When the initial uptake of (2,4-dimethylpentadienyl)(ethylcyclopentadienyl)ruthenium after the inhibitor bis(dimethylamino)dimethylsilane (100 Pa; a full layer wherever it stays) on clean TiN(100) slab versus an a-Si₃N₄ slab with mixed termination (4.3 NH₂ + 4.3 NH per nm²) (precursor at 10 Pa) is calculated with transition-state theory on r²SCAN+rVV10 (no better than guessing on published processes) (remark: this method missed its lab check on sticking probabilities; first steps on ideal surfaces, not a film's selectivity; one patch of a glass that a learned potential made; the limits are for a further step that takes 1 s or no time; the slab has a lower form; this approach missed its lab check on selectivity; uptake on Si3N4 may be too low; uptake on TiN(100) may be too low), the lower limit of log10 of the uptake rate on TiN(100) over that on Si3N4 (350 °C) is 3.8 and the upper limit of log10 of the uptake rate on TiN(100) over that on Si3N4 (350 °C) is 7.6.